Calculated properties

Compound & Method & Remark & Result \\
\hline
Pm$\bar{3}$m NiAl(110) covered by Fm$\bar{3}$m NbC(100) & r2SCAN+rVV10 & - & work of separation per unit area 2.03 J/m²; shortest film–substrate distance 2.09 Å; junction contact potential -1.26 eV \\
P4$_2$/mnm MnO$_2$(110) covered by F$\bar{4}$3m InAs(110) & r2SCAN+rVV10 & - & work of separation per unit area 1.52 J/m²; shortest film–substrate distance 2.12 Å; interface dipole potential step ΔV -1.91 eV \\
I$\bar{4}$2d CuInSe$_2$(110) covered by F$\bar{4}$3m TiCoSb(110) & r2SCAN+rVV10 & - & work of separation per unit area 2.00 J/m²; shortest film–substrate distance 2.36 Å; interface dipole potential step ΔV -0.270 eV \\
R$\bar{3}$m Ba$_3$P$_2$O$_8$(0001) covered by R$\bar{3}$m Sr$_3$P$_2$O$_8$(0001) & r2SCAN+rVV10 & - & work of separation per unit area 1.33 J/m²; shortest film–substrate distance 2.75 Å; interface dipole potential step ΔV 0.192 eV \\
F$\bar{4}$3m ZnS(111)A covered by P$\bar{3}$m1 TiTe$_2$(0001) & r2SCAN+rVV10 & this method failed a lab check: work of separation & work of separation per unit area 0.440 J/m² \\
Pm-3m RbCaF3(110) on Pnma LaYO3(001) & r2SCAN+rVV10 & - & work of separation per unit area 1.81 J/m²; shortest film–substrate distance 2.25 Å \\
I4/mmm Ba$_2$ZnN$_2$(001) covered by Fm$\bar{3}$m LiF(100) & r2SCAN+rVV10 & - & work of separation per unit area 0.503 J/m²; shortest film–substrate distance 2.11 Å; interface dipole potential step ΔV 1.11 eV \\
R-3m Ba3As2O8(0001) on C2/c SnNb2O6(100) & r2SCAN+rVV10 & - & work of separation per unit area 0.595 J/m²; shortest film–substrate distance 2.15 Å; interface dipole potential step ΔV -1.38 eV \\
Pm$\bar{3}$m Po(100) covered by Fm$\bar{3}$m NbC(100) & r2SCAN+rVV10 & - & work of separation per unit area 1.15 J/m²; shortest film–substrate distance 3.11 Å; junction contact potential -0.672 eV \\
Fm-3m CaO(100) on Fm-3m BaSe(100), fit 2 & r2SCAN+rVV10 & - & work of separation per unit area 0.415 J/m²; shortest film–substrate distance 3.06 Å; interface dipole potential step ΔV -0.509 eV \\
I$\bar{4}$3d Bi$_4$Ge$_3$O$_{12}$(110) covered by Fm$\bar{3}$m TiN(100) & r2SCAN+rVV10 & this method failed a lab check: work of separation & work of separation per unit area 1.49 J/m² \\
C2/m Sc$_2$Si$_2$O$_7$(010) covered by Fm$\bar{3}$m TaN(100) & r2SCAN+rVV10 & this method failed a lab check: work of separation & work of separation per unit area 2.07 J/m² \\
Re(0001) on WO3(−101) (monoclinic tungsten trioxide structure) & r2SCAN+rVV10 & this method failed a lab check: a work of adhesion's change between two substrates & interface separation energy 1.10 J/m²; work of adhesion W$_{ad}$ (at most 2γ_metal) 1.10 J/m²; θ$_c$ 131 ° \\
Pm$\bar{3}$n V$_3$Ge(111) covered by P6$_3$/mmc NbSe$_2$(0001) & r2SCAN+rVV10 & - & work of separation per unit area 2.73 J/m²; shortest film–substrate distance 2.43 Å; junction contact potential 1.76 eV \\
F$\bar{4}$3m CuI(110) covered by Pm$\bar{3}$m PdCu$_3$(110) & r2SCAN+rVV10 & this method failed a lab check: work of separation & work of separation per unit area 1.42 J/m² \\
R$\bar{3}$c Al$_2$O$_3$(01$\bar{1}$2) covered by Pna2$_1$ MgSiN$_2$(010) & r2SCAN+rVV10 & - & work of separation per unit area 3.48 J/m²; shortest film–substrate distance 1.73 Å; interface dipole potential step ΔV -0.397 eV \\